Calculated properties

Formula; Symmetry; Case; Theory; Result
trigonal Pd4Au3Ag2Sn3; P-3m1, no. 164; (11-20)-plane biaxial strain: +2.4%, cell clamped out of plane; PET-OMat-S (machine-learned potential); "energy difference ΔE with respect to the unstrained lattice 13.44 meV/atom; mean in-plane stress (negative in compression) 4.585 GPa"
cubic Ba2BiTaO6; -; -; BLYP; energy relative to the C2/m phase 20.04 meV/atom
δ-H3AlO3; -; -1% isotropic strain within the (001) plane; PBE0@PBE; computed direct gap Eg,dir 8.505 eV
B3PSb2; P3m1; +2% biaxial strain in the (0001) plane; r2SCAN meta-GGA; conduction-band effective mass 0.37 m₀